Zr<sub>3</sub>MoAl<sub>2</sub>N<sub>2</sub>(11-20) surface (space group P3m1), thickness t = 6.4 Å / r²SCAN / WF: 3.13 eV
Fe2Co3, (0001) film, about 8 Å thick ({111} on the underlying cubic axes), with Mn for the outermost Co / optB88-vdW / WF: 3.31 eV
Ba<sub>2</sub>Mg<sub>2</sub>ScBi<sub>4</sub>(001) surface (space group C2/m), thickness t = 7.2 Å / HSE06 / WF: 3.00 eV
YPt<sub>5</sub>Al<sub>2</sub>(100) surface (space group I4/mmm), thickness t = 8.1 Å / r²SCAN+SOC / WF: 4.45 eV
Sc<sub>3</sub>CP(110) surface (space group Cmcm), thickness t = 13.3 Å / AM05 / WF: 2.49 eV
BaMg<sub>3</sub>La<sub>2</sub>(101) surface (space group P4/mmm), thickness t = 11.4 Å / r²SCAN+D3(BJ) / WF: 2.85 eV
PdAu<sub>2</sub>Sn<sub>6</sub>, (100) thin film, ~10 Å thick, indexed on the ordered crystal's axes, outermost Sn replaced by In / LDA / WF: 4.31 eV
Ti<sub>4</sub>GaGeN<sub>2</sub>(11-20) surface (space group P-6m2), thickness t = 7.5 Å / r²SCAN / WF: 3.44 eV